Computed values

Formula & Symmetry & Case & Functional & Remark & Result \\
\hline
Ge(100)-(2×1) with one OH and one H coadsorbed on each dimer in a non-alternating arrangement along the row & - & surface O atom (bonded to Ge, and to W of the adsorbate; level with the adsorbate-free surface's top heavy atom) beside the adsorbed product of the step O-H* + WF6 → O-WF5* + HF, θ = 0.78 nm⁻² & PBEsol ΔSCF on r²SCAN+rVV10 geometries & its lab check passed, but had no case like this; the product may have lower forms; less sure, as electrons probably drifted into a level that the hole pulls down & core-level O 1s binding energy (from the vacuum level of the adsorbate-free surface, calibrated to one measured line) 536.40 eV \\
reaction Al(CH3)2Cl* → Al(CH3)2* + Cl* on Al-terminated θ-CuAl2(001) precovered with 2.2 hfac per nm² & - & 1.83 nm² cell, hfac: hexafluoroacetylacetonate & harmonic transition-state theory on rev-vdW-DF2 & this method missed its lab check on clean surfaces' barriers; the layer has a lower arrangement that the search missed; the surface itself rearranges; counts from the reactant's rearranged layer; the top may be too high, as its layer is in a higher form than the reactant's; the search may have missed a lower arrangement of the layer; any barrier to entering the layer is left out; may be too fast, as any rise to the separated fragments isn't counted & log10 of the reaction probability per collision from the gas (300 °C, if the layer doesn't block it) -3.3 \\
(0001) facet of LaF$_3$ & - & ligand transfer F* + SiHCl3 → Cl* + SiHFCl2, which hands Cl to a top La atom (originally bonded to 9 F), 1.33 nm² surface cell & transition-state theory on RPBE//r²SCAN+rVV10 & r2SCAN+rVV10 missed its lab check on barriers; a higher saddle may lie on the way; other bonds change too & log10 of the rate of crossing the barrier in s⁻¹ (from the gas at 1 Torr, per free site, 150 °C) -6.5; log10 of the rate of crossing the barrier in s⁻¹ (from the gas at 1 Torr, per free site, 250 °C) -5.1; log10 of the rate of crossing the barrier in s⁻¹ (from the gas at 1 Torr, per free site, 350 °C) -4.1 \\
a-In-Ga-O (cation ratio In:Ga = 3:1) & - & Ga atom (bonded to 4 O at 1.80 to 1.93 Å), non-defective cell, melt-quench realization 5 & r2SCAN & such values missed their lab check; a learned potential made the glass & quadrupole coupling C_Q of ⁷¹Ga 24.1 MHz; field-gradient asymmetry η 0.25 \\
beta-Ga2O3 & C2/m & Ca on Ga's site next to interstitial H, on the Ga site with 6 O neighbours at a mean 2.00 Å, net spin 1 μB at charge +1 and 0 μB at charge 0 & r2SCAN & one charge would lose its carrier to a band; such energies were too low in their lab check & vertical emission energy if radiative (electron capture at charge +1) 2.70 eV \\
zirconium(IV) carbide & Fm$\bar{3}$m & vacancy-mediated Zn diffusion, C-substitutional, in a pair with V_C, rich limits at Δμ$_i$ = 0 or zero vacancy formation energy, whichever is reached first, without other compounds & PBEsol on r²SCAN geometries & the same calculation in r2SCAN missed its lab check; diffusion in real samples may be far faster & activation energy of diffusion with equilibrium vacancies (Zr-rich) 3.10 eV; activation energy of diffusion with equilibrium vacancies (C-rich) 4.06 eV \\
hydroxylated α-Al2O3(0001), with 5.1 terminal OH and 5.1 bridging OH per nm² & - & surface O atom (bonded to H, and to Si of the adsorbate; accepting an H bond from O, donating an H bond to O; 0.3 Å above the adsorbate-free surface's top heavy atom) beside reacted SiH2Cl2 (split into ClH3OSi (with OH from the slab, with no bond to the surface) and Cl (on Al)), coverage 0.73 per nm² & r²SCAN on r²SCAN+rVV10 geometries & other products may be lower & Bader charge of O (ground state) -1.52 e; Bader charge of O (with the core hole, counting its charge) -0.89 e \\
molybdenum hemicarbide & Pbcn & vacancy-mediated Li diffusion, substituting for Mo, with an Mo vacancy partner, cell setting a < c < b & RPBE on r²SCAN geometries & not checked against measurements; activation energies built on it missed their lab check & migration barrier (along [100]) 2.85 eV; upper bound on the migration barrier (within the (010) plane) 2.97 eV; upper bound on the migration barrier (in all three dimensions) 2.97 eV; top of the highest hop in which the guest moves (above the lowest guest-vacancy pair) 1.30 eV \\
wet-etch step in which H$_3$PO$_4$ in water breaks the Zn-Se bond of the ZnSe cluster model Zn(OH)(H$_2$O)$_2$-SeH & - & 3 extra explicit H2O, [etchant] = 1 M, incoming ligand coordinates to the metal first & LC-ωPBE-D3(BJ)/SMD//B3LYP-D4 & this method missed its lab check; includes the metal's uptake of water; the metal may hold too few waters & Gibbs energy of the reactant complex relative to the separated reactants (25 °C) -39.3 kJ/mol; Gibbs energy of the first transition state relative to the separated reactants (Zn-O forms, 25 °C) -19.8 kJ/mol; Gibbs energy of the intermediate relative to the separated reactants (with the bond whole and a new group other than water on the metal, 25 °C) -55.9 kJ/mol; Gibbs energy of the second transition state relative to the separated reactants (Zn-Se breaks, 25 °C) -0.9 kJ/mol; Gibbs energy of the product complex relative to the separated reactants (25 °C) -15.7 kJ/mol \\
AlN(10-10), with one NH2 on each top Al and one H on each top N & - & reaction N-AlMeCl* + NH2 → N-AlMe(NH2)* + Cl (ligand's substitution by a radical; following N-H* + AlMe2Cl → N-AlMeCl* + CH4; the grafted Al is bonded to one N and one NH2 of the surface), 0.93 nm² cell & transition-state theory on r²SCAN+rVV10 & not checked against measurements; the products lie above the transition state & log10 of the rate of crossing the barrier in s⁻¹ (from the gas at 1 Torr, per free site, 100 °C) -5.3; log10 of the rate of crossing the barrier in s⁻¹ (from the gas at 1 Torr, per free site, 200 °C) -3.8; log10 of the rate of crossing the barrier in s⁻¹ (from the gas at 1 Torr, per free site, 300 °C) -2.8; log10 of the rate of crossing the barrier in s⁻¹ (from the gas at 1 Torr, per free site, 400 °C) -2.1; log10 of the rate constant of crossing the barrier in s⁻¹ (from the adsorbed state, 100 °C) 0.3; log10 of the rate constant of crossing the barrier in s⁻¹ (from the adsorbed state, 200 °C) 2.3 \\
Y single atom on pristine 1T-phase PtS$_2$ monolayer, free-standing & - & - & HSE06+rVV10 on r²SCAN+rVV10 geometries & the same calculation in r2SCAN+rVV10 missed its lab check; at its deepest site the atom has taken the place of one Pt, which it pushed off & binding energy (at its deepest site, against the free atom, positive if bound) 6.25 eV \\
ordered Hf$_{0.5}$Zr$_{0.5}$O$_2$ & Pc & Zr vacancy neighboring a W-for-Hf substitution, polar orthorhombic phase, Hf and Zr in alternate (001) planes, charge -3, spin 1/2, about C1 symmetry, nucleus: Hf with 7 O at 1.98 to 2.36 Å, 3.74 Å from the atom with the most spin & HSE06 & - & net spin on the atom (in its Voronoi cell) 0.003 electrons; net d spin on the atom (in its PAW sphere) 0.002 electrons \\